{"compound": "MnP-type ZrTe", "space_group": "Pnma", "system": "(010) surface, 3.7 Å film", "method": "LDA", "WF [eV]": 4.18}
{"compound": "CrMnAs2", "space_group": "Pmc21", "system": "(010) surface, 6.1 Å film", "method": "PBEsol", "WF [eV]": 3.91}
{"compound": "tetragonal Fe₂AsCl", "space_group": "P4mm", "system": "2D sheet, 1-layer", "method": "LDA", "remark": "doubtful", "WF [eV]": 4.90}
{"compound": "C", "system": "2D sheet", "method": "WC", "WF [eV]": 4.30}
{"compound": "orthorhombic Zr₂NbN₃", "space_group": "Immm", "system": "(010)-oriented surface, slab thickness = 4.5 Å", "method": "PBEsol", "WF [eV]": 2.69}
{"compound": "orthorhombic ordered W₀.₅Mo₀.₅", "space_group": "Cmmm", "system": "(100)-oriented surface, slab thickness = 6.4 Å", "method": "rev-vdW-DF2", "WF [eV]": 4.29}
{"compound": "orthorhombic CoNiSi₂", "space_group": "Pmn2₁", "system": "(010)-oriented surface, slab thickness = 15.6 Å", "method": "PBEsol", "WF [eV]": 4.97}
{"compound": "monoclinic ordered NiGe₀.₅Si₀.₅", "space_group": "P2₁/m", "system": "(001)-oriented surface, slab thickness = 17.3 Å", "method": "LDA", "WF [eV]": 4.70}
{"compound": "NiAs-type CrSb", "space_group": "P63/mmc", "system": "(10-10) surface, 3.5 Å film", "method": "PBEsol", "WF [eV]": 4.74}
{"compound": "orthorhombic Ca₂Sn", "system": "(001)-oriented surface, slab thickness = 14.4 Å", "method": "PBE+D3(BJ)", "WF [eV]": 3.20}
{"compound": "γ′-TaCo₃", "system": "(111)-oriented surface, slab thickness = 8.3 Å", "method": "WC", "WF [eV]": 4.68}
{"compound": "monoclinic CoNiGeSi", "space_group": "P2₁", "system": "(100)-oriented surface, slab thickness = 4.5 Å", "method": "r2SCAN", "WF [eV]": 4.78}
{"compound": "hexagonal NbS₂", "space_group": "P6₃mc", "system": "2D sheet, 4L", "method": "PBEsol", "WF [eV]": 5.40}
{"compound": "TaW2", "space_group": "Fmmm", "system": "(100) surface, 8.0 Å film", "method": "PBEsol", "remark": "doubtful: the cells may differ in a second way, such as a distortion that only some of them made, so their differences needn't come from the stated change", "WF [eV]": 4.20}
{"compound": "monoclinic ordered CoGe₀.₅Si₀.₅", "space_group": "P2₁", "system": "(100)-oriented surface, slab thickness = 4.5 Å", "method": "PBE", "WF [eV]": 4.52}
{"compound": "CoNiGe2", "space_group": "Pmc21", "system": "(010) surface, 6.0 Å film", "method": "PBE", "WF [eV]": 4.34}
{"compound": "trigonal TiS₂", "space_group": "P3̄m1", "system": "2D sheet, 4L", "method": "PBE+D3(BJ)", "WF [eV]": 5.83}
{"compound": "NiPt", "space_group": "C2/m", "system": "(100) surface, 4.4 Å film", "method": "PBEsol", "WF [eV]": 5.30}
{"compound": "orthorhombic MnP", "space_group": "Pnma", "system": "(001)-oriented surface, slab thickness = 5.8 Å", "method": "PBEsol", "remark": "doubtful", "WF [eV]": 5.07}
{"compound": "Bi₂Te₃", "system": "substitutional silicon on the bismuth site (SiBi) in a sheet, dopant: Si, 25%", "method": "SCAN", "WF [eV]": 5.02}
{"compound": "tetragonal CuSnO₂", "space_group": "P4mm", "system": "2D sheet, 1-layer", "method": "PBEsol", "remark": "doubtful", "WF [eV]": 5.29}
{"compound": "NiCuAl", "space_group": "Imm2", "system": "(100) surface, 6.9 Å film", "method": "PBE", "WF [eV]": 4.33}
{"compound": "cubic ScB₁₂", "system": "(001)-oriented surface, slab thickness = 11.1 Å", "method": "PW91", "WF [eV]": 5.43}
{"compound": "tetragonal Th₂Cu", "space_group": "I4/mcm", "system": "(101)-oriented surface, slab thickness = 4.4 Å", "method": "r2SCAN", "remark": "doubtful: the k-mesh, or the interpolation on it, may be too coarse", "WF [eV]": 3.11}
{"compound": "rhombohedral ordered PtS₀.₅Te₀.₅", "space_group": "R3m", "system": "2D sheet, 3L", "method": "optB88-vdW", "remark": "doubtful", "WF [eV]": 4.65}
{"compound": "orthorhombic ordered Ta₀.₅Nb₀.₅N", "space_group": "Imm2", "system": "(010)-oriented surface, slab thickness = 4.3 Å", "method": "PBE", "WF [eV]": 4.92}
{"compound": "orthorhombic TiVSi₄", "space_group": "F222", "system": "(110)-oriented surface, slab thickness = 4.0 Å", "method": "PBE", "WF [eV]": 3.96}
{"compound": "monoclinic TaMoO₄", "space_group": "P2₁/c", "system": "(001)-oriented surface, slab thickness = 7.4 Å", "method": "r2SCAN", "WF [eV]": 5.03}
{"compound": "tetragonal SrAg₂Sn₂", "space_group": "I4/mmm", "system": "(100)-oriented surface, slab thickness = 4.6 Å", "method": "LDA", "WF [eV]": 4.06}
{"compound": "RhCo", "space_group": "Pmmn", "system": "(100) surface, 9.1 Å film", "method": "LDA", "WF [eV]": 4.98}
{"compound": "RuVO4", "space_group": "Cmmm", "system": "(010) surface, 13.1 Å film", "method": "r2SCAN", "WF [eV]": 6.33}
{"compound": "HfZr₂TaS₈", "system": "2D sheet", "method": "PBEsol", "WF [eV]": 5.34}